Computed values

compound & functional & remark & bond dissociation energy at 0 K [eV] \\
\hline
gas-phase bond fission of MoHCl$_{3}$ yielding MoHCl$_{2}$ + Cl & r²SCAN-D4//ωB97X-D3(BJ) & not checked against measurements & 4.06 \\
gas-phase dissociation AlMe(AsH3) → AlMe + AsH3 & ωB97M-V//ωB97X-D3(BJ) & not checked against measurements & 0.07 \\